Computed values

According to PBE+D3(BJ), the neutral Se vacancy (V_Se) in 2H-WSe₂ (24-atom cell, W-rich) has an E_f of 2.38 eV. According to PET-OMat-S (machine-learned potential), the neutral S vacancy (V_S) (site 2 of 6) in trigonal Mg₂CdZn₃S₆ [P3m1] (36-atom cell, from the pure elements) has an E_f of 3.79 eV. According to DFT-LDA, the neutral S vacancy (V_S) (site 2 of 8) in trigonal MoReSn₂S₈ [P3m1] (36-atom cell, from the pure elements) (remark: doubtful: it includes the strain energy of another functional's geometry) has an E_f of 1.17 eV. According to r2SCAN meta-GGA, a neutral Ru vacancy in RuNiSi2 [P21] (32-atom cell, from the pure elements) has an E_f of 2.24 eV. According to PET-OMAD-S (machine-learned potential), a neutral Ag-on-Cu antisite in AgCuIn4 [I422] (24-atom cell, from the pure elements) has an E_f of -0.16 eV. At the DFT (PBEsol) level, the neutral Zn vacancy (V_Zn) (site 2 of 5) in trigonal MgZn₅O₆ [P3m1] (36-atom cell, from the pure elements) shows an E_f of 5.49 eV. At the PBEsol+D3(BJ) level, a neutral As-on-Ga antisite (As_Ga) in rhombohedral TlGaPAs [R3m] (28-atom cell, from the pure elements) (remark: doubtful: it includes the strain energy of another functional's geometry) shows an E_f of 1.80 eV. According to SCAN, a neutral O vacancy (next to 2 Zr) in HfZrO4 [P-4m2] (24-atom cell, from the pure elements) (remark: doubtful: it includes the strain energy of another functional's geometry) has an E_f of 6.54 eV. According to SevenNet-l3i5+D3(BJ) (machine-learned potential), a neutral O interstitial (Oᵢ) in rhombohedral Al₂CTe [R3m] (64-atom cell, from the pure elements) has an E_f of -1.96 eV. At the PET-OMAD-S (machine-learned potential) level, a neutral Mg interstitial in Mg3Sb2 [P-3m1] (under -1.5% of biaxial strain in the (0001) plane, 45-atom cell, Mg-rich) shows an E_f of 0.41 eV. At the MACE-MPA-0 (machine-learned potential) level, the neutral Ni vacancy (V_Ni) (next to 4 Mn and 8 Ni) in tetragonal MnCoNi₆ [P4/mmm] (32-atom cell, from the pure elements) shows an E_f of 1.52 eV. According to DFT (PBE), the neutral Ge vacancy (V_Ge) (site 5 of 9) in rhombohedral Ge₉Si [R3m] (30-atom cell, Si-rich) (remark: doubtful: it includes the strain energy of another functional's geometry) has an E_f of 1.86 eV. At the DFT (PBE) level, a neutral O interstitial (Oᵢ) in trigonal Al₂InGaO₆ [P-3m1] (30-atom cell, from the pure elements) shows an E_f of 2.00 eV. According to DFT (PBE), the neutral Si vacancy (V_Si) in zinc-blende SiGe (32-atom cell, Si-rich) (remark: doubtful) has an E_f of 2.73 eV. According to RPBE, a neutral Li interstitial (Liᵢ) in chalcopyrite CuGaTe₂ (32-atom cell, from the pure elements) (remark: doubtful: it includes the strain energy of another functional's geometry) has an E_f of 0.08 eV. At the DFT (PBE) level, a neutral As vacancy (site 2 of 3) in In4GaP2As3 [Cm] (30-atom cell, from the pure elements) (remark: doubtful) shows an E_f of 2.71 eV. According to DFT-LDA, a neutral Sc-on-In antisite (Sc_In) in tetragonal ScInAl₂N₄ [I-4] (32-atom cell, from the pure elements) (remark: doubtful: it includes the strain energy of another functional's geometry) has an E_f of -3.26 eV. According to DFT-LDA, the neutral O vacancy (V_O) (next to 2 Al and 1 Ge) in monoclinic Ga₂Al₂GeO₈ [C2/m] (39-atom cell, from the pure elements) (remark: doubtful: it includes the strain energy of another functional's geometry) has an E_f of 5.84 eV. At the PET-MAD-S 1.6 (machine-learned potential) level, a neutral Pb interstitial (Pbᵢ) in tetragonal BaPbTi₂O₆ [P4mm] (30-atom cell, from the pure elements) shows an E_f of 7.56 eV. At the r2SCAN meta-GGA level, a neutral Ni-on-Si antisite (Ni_Si) (site 1 of 5) in monoclinic Co₄NiSi₁₀ [C2/m] (45-atom cell, from the pure elements) (remark: doubtful: it includes the strain energy of another functional's geometry) shows an E_f of 1.24 eV. According to PET-OMat-S (machine-learned potential), the neutral Al vacancy (V_Al) (site 3 of 5) in trigonal Al₅BN₄P₂ [P3m1] (36-atom cell, from the pure elements) has an E_f of 1.86 eV. At the MACE-MPA-0 (machine-learned potential) level, a neutral Mo vacancy (14-fold site) in NbWMo2 [Cmm2] (36-atom cell, from the pure elements) shows an E_f of 3.49 eV. At the r2SCAN meta-GGA level, a neutral C interstitial in L12 TaIr3 [Pm-3m] (32-atom cell, Ir-rich) (remark: doubtful) shows an E_f of 2.50 eV. At the DFT (PBE) level, the neutral In vacancy (V_In) (site 1 of 2) in rhombohedral YIn₂GaO₆ [R3] (40-atom cell, from the pure elements) shows an E_f of 8.13 eV.